Ba2FeTaO6 (P4/mmm, no. 123); PET-OMat-S (machine-learned potential) (remark: not the ground state; without LO-TO splitting); highest optical phonon frequency at Γ: 690 cm-1